Computed values

| Compound | Symmetry | System | Functional | Remark | Result |
|---|---|---|---|---|---|
| surface-fluorinated (-111)-oriented monoclinic HfO2 (fluorine areal density 18.3 nm⁻²) | - | Ta atom (bonded to 5 N) of intact adsorbed Ta(NMe2)5, θ = 0.76 nm⁻² | r2SCAN on r2SCAN+rVV10 geometries | the surface is metastable, as it has a lower form; a bond of the surface opens | ground-state q_Bader(Ta) 2.51 e; atoms-in-molecules (AIM) charge on Ta with the core vacancy present and its charge counted 2.22 e; number of electrons gained by the adsorbate on core-hole formation from Bader analysis, which overestimates the charge transfer 0.10 |
| Al2O3 with an amorphous structure | - | one triplet O2 molecule, one amorphous cell, at the diffusion path's bottleneck, nearest atom 1.63 Å from its center in the gas-free matrix, minimum penetrant–matrix distance O–Al 1.92 Å | rev-vdW-DF2 on r2SCAN+rVV10 geometries | not checked against measurements; a learned potential made the glass; bonds of the glass change; the search can miss sites where the gas takes an electron or reacts; for the intact gas, which may also react with the glass; the gas reacts beyond the saddle; the gas is partly an ion, which semilocal DFT favours; some of the gas's spin passes to the glass; a lower path may be missing | permeation barrier (highest point on the lowest-barrier path through the glass, relative to the free gas) 4.49 eV; migration barrier from the lowest-energy site to the highest saddle point on the most favorable path through the glass 3.84 eV |
| GaAs | #216 | As_Ga at the As core of the vacancy-type Frank partial, b = 1/3⟨111⟩, ξ = ⟨110⟩, SF plane (111), best core geometry from the search, supercell length 16.0 Å per defect along the line | DFT-r2SCAN | - | distance between As and its closest neighboring atom at the core, charge 0 2.43 Å; Löwdin charge on As at the dislocation core in charge state 0 0.17 e; distance from the dislocation core center to the most stable site, q = 0 2.2 Å; excess Voronoi volume of its most stable site in the clean dislocation core, for charge state 0 2.6 % |
| NH3* → NH2* + H* on Ir(111) already carrying 2.9 × 10¹⁴ PF3/cm² | - | supercell area of 1.03 nm² | rev-vdW-DF2 | - | TS N···H distance (bond cleavage) 1.68 Å; modulus of the imaginary harmonic frequency of the transition structure on a rigid slab 791 cm⁻¹; total net Bader charge of the adsorbed species in the TS geometry -0.08 e; zero-point energy correction to the forward activation energy -0.24 eV |
| amorphous In-Zn oxide (In:Zn = 1:5) | - | O atom (neighbours Zn at 1.94 Å (which has 4 O), Zn at 1.95 Å (4 O), Zn at 2.09 Å (5 O), In at 2.15 Å (5 O)), defect-free, quenched sample 4 | r2SCAN ΔSCF | not checked against measurements; a learned potential made the glass | oxygen 1s core-level binding energy minus its mean value in the film without defects -0.14 eV |
| zincblende SiC | - | silicon-site beryllium, 3C polytype, charge -1, spin 1/2, about C3v symmetry, nucleus: C with 4 Si at 1.88 to 1.90 Å, 2.95 Å from the atom with the most spin, mean of 3 alike | DFT-HSE06 | - | ¹³C isotropic hyperfine parameter a_iso 14.4 MHz; anisotropic ¹³C HFC A_aniso (A∥ = A_iso + 2A_aniso) 4.86 MHz; Voronoi spin population of the atom 0.044 electrons; net s-electron spin within the atom's projector augmented-wave sphere 0.003 electrons; Np↑ − Np↓ in the atom's PAW sphere 0.026 electrons |
| B2H6 on GaN(0001), top Ga atoms three-quarters OH-terminated and one-quarter H2O-terminated | - | molecular adsorption, coverage 0.95 nm⁻² | r2SCAN+rVV10 | not checked against measurements; the slab has an unscreened polarization field; the surface is metastable, as it has a lower form; at best metastable, as a reacted form is lower in r2SCAN+rVV10 | adsorption energy, defined as E(adsorbate/surface) − E(surface) − E(free adsorbate) -0.31 eV |
| rutile SnO2 | - | tin-site manganese, charge 0, spin 3/2, about D2h symmetry, nucleus: Sn with 6 O at 2.05 to 2.09 Å, 3.67 Å from the atom with the most spin, mean of 4 alike | DFT-HSE06 | - | Voronoi spin population of the atom 0.001 electrons; net s-electron spin within the atom's projector augmented-wave sphere 0.001 electrons; Np↑ − Np↓ in the atom's PAW sphere 0.001 electrons |
| gaseous SrCp2 | - | name: bis(cyclopentadienyl)strontium | G0W0@ωB97X-D3(BJ)//ωB97X-D3(BJ) | not checked against measurements | EB of occupied level 2 (numbered from the HOMO, degenerate levels grouped) 8.5 eV; EB of occupied level 3 (numbered from the HOMO, degenerate levels grouped) 12.3 eV; EB of occupied level 4 (numbered from the HOMO, degenerate levels grouped) 12.7 eV; EB of occupied level 5 (numbered from the HOMO, degenerate levels grouped) 12.8 eV; EB of occupied level 6 (numbered from the HOMO, degenerate levels grouped) 13.3 eV; EB of occupied level 7 (numbered from the HOMO, degenerate levels grouped) 17.0 eV |
| Ni2Si | #62 | isolated [001] wire in vacuum, 0.76 nm in diameter,, 30-atom Ni20Si10 repeat unit | DFT-r2SCAN | this method missed its lab check on elements' work functions; magnetic here, unlike the bulk, perhaps spuriously | WF 4.70 eV |
| cubic Sc2O3 | Ia-3 | Al on Sc's site, on the Sc site with 6 O neighbours at a mean 2.12 Å, net spin 1 μB at charge +1 and 0 μB at charge 0, in a metastable form at charge 0 | HISS | such values missed their lab check | photon energy of vertical emission on electron capture at charge +1, if radiative 3.84 eV; vertical absorption energy for exciting a valence band electron to the defect at charge +1 2.81 eV |
| Ge | - | vacancy next to a substitutional bismuth impurity, at the measured lattice, charge -2, spin 1/2, about Cs symmetry, nucleus: Ge with 4 Ge at 2.45 to 2.48 Å, 4.26 Å from the atom with the most spin, mean of 2 alike | DFT-HSE06 | probably depends on the cell's size; sensitive to the k-mesh | Voronoi spin population of the atom 0.032 electrons; net s-electron spin within the atom's projector augmented-wave sphere 0.002 electrons; Np↑ − Np↓ in the atom's PAW sphere 0.018 electrons; d-projected spin magnetization within the atom's PAW sphere 0.001 electrons |
| ordered Mg0.5Zn0.5Se | #115 | zinc-site iridium, alloy with ordered site occupancies | DD-RSH-CAM | - | highest stable charge q 2 e; minimum stable charge state -1 e |
| cadmium-doped SiGe (F-43m) with a dopant concentration of 7.3×10²⁰ atoms/cm³ (3.12% of the germanium replaced) | - | ordered-alloy model without spin-orbit coupling, periodic arrangement of neutral dopant atoms, undoped bulk r2SCAN cell dimensions | TASK on r2SCAN geometries | the same calculation in HSE06 missed its lab check | computed Δ(EC − EV) of the pristine host with the same density p of jellium-compensated holes 0.035 eV; optical effective mass for the same hole doping modelled by a uniform neutralising background instead of dopants 0.323 m_0; bare plasma energy of the undoped host with the same number of holes in jellium 2.50 eV |
| zircon-type HfSiO4 | - | silicon on the hafnium site next to oxygen-site fluorine, charge +2, spin 1/2, about C1 symmetry, nucleus: O with 1 Si at 1.64 Å and 2 Hf at 2.15 to 2.23 Å, 2.55 Å from the atom with the most spin | DD-PBE0 on HSE06 geometries | - | ¹⁷O A_iso -16.1 MHz; anisotropic part b of the ¹⁷O hyperfine interaction (A∥ = a_iso + 2b) -15.9 MHz; Voronoi spin population of the atom 0.089 electrons |
| Ru2Al3 | I4/mmm | Bi on Ru's site, rich limits set by the pure elements or spontaneous vacancies, ignoring other compounds | DFT-r2SCAN | not checked against measurements | solution energy of Bi under Ru-rich conditions, relative to bulk Bi 4.53 eV; solution energy of Bi under Al-rich conditions, relative to bulk Bi 2.61 eV |